Relaxed structures from a DFT study of the reaction AlH(CH3)2* → AlH(CH3)* + CH3* on Al-terminated RuAl(100) precovered with 2.5 acac per nm²

They can include metastable forms and reference structures, such as a clean host or a free molecule. Learned potentials proposed many of the starting structures, and made any amorphous part.

A slab (Al72C20H28O8Ru54), relaxed in rev-vdW-DF2 with the first 72 atoms held:
182
Lattice="12.6974 0 0 0 12.6974 0 0 0 27.5" pbc="T T F"
Al 0 0 6
Al 4.233 0 6
Al 8.465 0 6
Al 2.116 2.116 6
Al 6.349 2.116 6
Al 10.581 2.116 6
Al 0 4.233 6
Al 4.233 4.233 6
Al 8.465 4.233 6
Al 2.116 6.349 6
Al 6.349 6.349 6
Al 10.581 6.349 6
Al 0 8.465 6
Al 4.233 8.465 6
Al 8.465 8.465 6
Al 2.116 10.581 6
Al 6.349 10.581 6
Al 10.581 10.581 6
Ru 2.116 0 7.496
Ru 6.349 0 7.496
Ru 10.581 0 7.496
Ru 0 2.116 7.496
Ru 4.233 2.116 7.496
Ru 8.465 2.116 7.496
Ru 2.116 4.233 7.496
Ru 6.349 4.233 7.496
Ru 10.581 4.233 7.496
Ru 0 6.349 7.496
Ru 4.233 6.349 7.496
Ru 8.465 6.349 7.496
Ru 2.116 8.465 7.496
Ru 6.349 8.465 7.496
Ru 10.581 8.465 7.496
Ru 0 10.581 7.496
Ru 4.233 10.581 7.496
Ru 8.465 10.581 7.496
Al 0 0 8.993
Al 4.233 0 8.993
Al 8.465 0 8.993
Al 2.116 2.116 8.993
Al 6.349 2.116 8.993
Al 10.581 2.116 8.993
Al 0 4.233 8.993
Al 4.233 4.233 8.993
Al 8.465 4.233 8.993
Al 2.116 6.349 8.993
Al 6.349 6.349 8.993
Al 10.581 6.349 8.993
Al 0 8.465 8.993
Al 4.233 8.465 8.993
Al 8.465 8.465 8.993
Al 2.116 10.581 8.993
Al 6.349 10.581 8.993
Al 10.581 10.581 8.993
Ru 2.116 0 10.489
Ru 6.349 0 10.489
Ru 10.581 0 10.489
Ru 0 2.116 10.489
Ru 4.233 2.116 10.489
Ru 8.465 2.116 10.489
Ru 2.116 4.233 10.489
Ru 6.349 4.233 10.489
Ru 10.581 4.233 10.489
Ru 0 6.349 10.489
Ru 4.233 6.349 10.489
Ru 8.465 6.349 10.489
Ru 2.116 8.465 10.489
Ru 6.349 8.465 10.489
Ru 10.581 8.465 10.489
Ru 0 10.581 10.489
Ru 4.233 10.581 10.489
Ru 8.465 10.581 10.489
Al 8.468 0.004 11.987
Al 2.118 2.108 11.952
Al 6.357 2.111 11.961
Al 10.577 2.109 11.957
Al 4.238 4.229 11.954
Al 8.467 4.231 11.97
Al 12.694 4.232 11.955
Al 10.575 6.35 11.954
Al 2.119 6.351 11.954
Al 6.351 6.352 11.967
Al 0.002 8.474 11.952
Al 4.236 8.475 11.958
Al 8.456 8.468 11.962
Al 2.11 10.586 11.979
Al 6.343 10.573 11.99
Al 10.574 10.59 11.976
Al 0.005 12.692 11.977
Al 4.238 12.689 11.977
Ru 0.006 2.1 13.501
Ru 4.238 2.097 13.496
Ru 8.471 2.126 13.531
Ru 2.117 4.236 13.526
Ru 10.566 4.241 13.524
Ru 6.371 4.256 13.524
Ru 0.005 6.349 13.524
Ru 4.249 6.345 13.508
Ru 8.441 6.333 13.534
Ru 2.112 8.486 13.505
Ru 6.345 8.451 13.532
Ru 10.58 8.491 13.487
Ru 4.218 10.601 13.542
Ru 8.453 10.599 13.543
Ru 12.685 10.603 13.543
Ru 2.127 12.674 13.542
Ru 6.36 12.67 13.542
Ru 10.592 12.673 13.537
Al 2.126 2.096 14.74
Al 6.355 2.114 14.737
Al 10.589 2.1 14.74
Al 4.255 4.213 14.748
Al 10.567 6.384 14.734
Al 4.227 8.478 14.747
Al 12.691 8.486 14.748
Al 12.681 4.211 14.759
Al 2.14 6.375 14.758
Al 8.467 8.466 14.751
Al 0.012 0.001 14.931
Al 8.478 0.013 14.932
Al 8.467 4.232 14.943
Al 4.249 12.695 14.933
Al 6.342 6.342 14.954
Al 2.092 10.588 14.952
Al 6.326 10.564 14.951
Al 10.558 10.585 14.951
O 0.109 0.017 16.744
O 8.64 12.576 16.738
O 4.351 12.687 16.747
O 8.412 4.418 16.763
O 6.076 6.225 16.766
O 10.544 10.393 16.774
O 2.001 10.476 16.775
O 6.242 10.454 16.779
H 10.786 5.467 17.534
H 8.977 2.258 17.823
C 8.694 5.145 17.797
C 9.185 0.14 17.875
C 0.653 0.231 17.89
C 4.913 0.224 17.881
H 0.579 2.361 17.929
H 4.884 2.355 17.903
C 6.461 6.277 17.993
C 10.65 10.797 17.991
C 2.122 10.88 17.989
C 6.403 10.887 17.979
C 10.104 5.061 18.308
H 8.19 9.769 18.315
H 12.404 9.656 18.43
H 3.938 9.853 18.424
C 8.766 1.429 18.519
C 4.527 1.521 18.537
H 10.406 4.012 18.455
C 7.747 5.938 18.454
C 10.09 11.977 18.511
C 1.55 12.052 18.517
C 5.826 12.058 18.503
C 0.251 1.515 18.562
H 3.43 1.604 18.577
H 11.85 1.572 18.616
H 4.91 7.643 18.582
H 7.673 1.431 18.662
H 2.47 8.981 18.902
C 11.425 9.871 18.888
C 2.939 9.979 18.872
C 7.264 10.02 18.856
H 4.622 5.955 19.018
C 5.403 6.734 18.959
H 10.885 8.911 18.96
H 6.742 9.071 19.053
H 10.251 5.626 19.237
H 4.949 1.634 19.544
H 9.264 1.61 19.481
H 8.01 6.285 19.455
H 10.369 12.232 19.534
H 1.828 12.299 19.542
H 6.127 12.325 19.517
H 0.681 1.628 19.566
H 7.512 10.497 19.812
H 11.572 10.278 19.896
H 3.046 10.361 19.895
H 5.796 6.906 19.97
